We ran r²SCAN on Sc3TiSn2N2 [No. 156] (under biaxial strain of +1.6% in the (0001) plane) and found that its ε⊥ (normal to the (0001) plane) is -0.775 %.
We ran HSE06 on ordered Mg0.5Zn0.5MoN2 [No. 164] (uniaxial strain ε = -1.2% along [0001]) and found that its calculated smallest direct gap is 2.565 eV.
We ran HSE06 on Zr3TiNb2Ge4 [Amm2] and found that its volume per atom is 17.8 Å3/atom.
We ran r²SCAN on ordered Y2Si2.5Ge0.5 [No. 12] (uniaxial strain ε = +0.5% along [001]) and found that its longest Si bond length in the first coordination shell is 3.021 angstrom and its mean ε_trans is -0.107 %.